First-principles data

Compound & Space group & Functional & Result \\
\hline
rhombohedral Ba2 Hf7 O16 & R-3, no. 148 & r2SCAN, quasi-harmonic to first order & α$_{c}$ (300 K, r²SCAN) 6.4 ×10⁻⁶ K⁻¹ \\
rhombohedral Fe1 Mn2 O6 Ta1 & R3, no. 146 & r2SCAN+U, with HSE06's ε∞ & ε$_{s}$ 20 \\
kesterite-type Cu$_{2}$ZnGeTe$_{4}$ & - & r2SCAN+rVV10 & magnetic moment per atom 0.0 μ_B/atom \\
cubic Mn3 Sn1 (110) surface & Fm-3m, no. 225 & DFT-r2SCAN & work function Φ 4.4 eV \\
cubic Ca1 Mo2 O4 & Fd-3m, no. 227 & r2SCAN+U & crystallographic density D$_{x}$ 5.15 g/cm^3; energy above the lowest-energy combination of other phases 34 meV atom⁻¹ \\
monoclinic Cs1 S8 Sb5 & Cm, no. 8 & r2SCAN+rVV10 & K$_{0}$ 25 GPa \\
monoclinic Pb1 Se3 & P2$_{1}$/m, no. 11 & a photodiode's simulation (drift-diffusion, with HSE06's gap and AMSET on r2SCAN's bands) & photodiode 3 dB bandwidth 1.42 GHz; efficiency-bandwidth product 1.42 GHz; saturation current density J$_{sat}$ 257.2 A/cm²; quantum efficiency at a wavelength of 780 nm 100 % \\
MgAl2SiN4 & Pmn21 & BSE on r2SCAN & linear dichroism at the N 1s absorption edge 1.11 Mb; BSE depth of the lowest-energy N K-edge XAS peak below the CBM -0.4 eV \\